Computed values

dielectric-dependent range-separated hybrid r2SCAN run on Mo-substitutional Ga in freestanding ML 2H-MoS₂ finished: thermodynamically stable charge state with the Fermi level at mid-gap = 0.00 e, highest stable charge state = 1 e, stable charge state, min. = -2 e